{"compound": "In₅Sn₃", "space_group": "P4/mmm, no. 123", "method": "GGA-PBEsol", "density of states within about 0.4 eV of the Fermi energy [states/eV per atom]": 0.464}
{"compound": "YMn₂Ge₂(1 0 0) surface", "space_group": "I4/mmm, no. 139", "system": "3.9 Å thick film", "method": "GGA-PBEsol", "surface energy per unit area [J/m^2]": 1.9}
{"compound": "ordered WSe₁.₅Te₀.₅", "space_group": "P2/m, no. 10", "system": "2D form, 1L", "method": "TASK", "remark": "doubtful", "electron affinity [eV]": 3.6}
{"compound": "Mn₃ZnC₂", "space_group": "P6₃/mmc, no. 194", "system": "Mn-site Ni (3-fold site), 1 of 24 replaced", "method": "GGA-PBEsol", "density of states within about 0.4 eV of the Fermi energy [states/eV per atom]": 0.580, "spin polarisation of the electronic states near the Fermi level [%]": -12.81, "net magnetic moment of the simulation cell (spin only) [μ_B]": 39.45, "maximum spin magnetic moment on a single atom [μ_B]": 1.912}